LAK on r2SCAN geometries run on amorphous InGaZnO4, Zn atom (bonded to 4 O; 2.67 Å from the defect) at interstitial H (charge +1; as a hydroxyl; nearest metals Zn at 2.3 Å, Zn at 2.6 Å, Zn at 2.6 Å, Zn at 2.7 Å and Ga at 2.8 Å) (remark: such values missed their lab check; a learned potential made the glass) finished: zinc-67 quadrupolar coupling C_Q = 29.7 MHz